[DFT-PBEsol] Al1 As1 Ga2 In3 N5 (No. 156), under 8 GPa: V/N = 14.2 Å^3/atom
[DFT-PBEsol] Ga1 In1 S2, nanosheet, biaxial strain ε_∥ = -1%: CBM effective mass = 0.22 m_e
[mBJ] B1 C2 Nb1 (No. 186): theoretical E_g = 0.00 eV
[PET-OMat-S (machine-learned potential)] Au1 Cu1 Ni4 Sn2 (No. 166), ε_[11-20] = -0.75%, uniaxial: V/N = 14.1 Å^3/atom